tetragonal Co2NiCu2Al5 in P4mm, (001)-plane biaxial strain: +1.5%; LDA (VWN); net magnetization 0.00 Bohr magnetons per atom
VAsCl, sheet; r²SCAN; net magnetization 0.39 Bohr magnetons per atom
AlVO2Se2 in P-6m2, at 6 GPa; PBE+D3(BJ); net magnetization 0.06 Bohr magnetons per atom
orthorhombic Co2InNi in Cmmm; GGA-PBE; net magnetization 0.71 Bohr magnetons per atom